DFT results

Within r²SCAN, As₂₆BiGa₂₇ (F4̄3m, #216) is found to have a shear elastic modulus of 46 GPa and an elastic modulus of 114 GPa.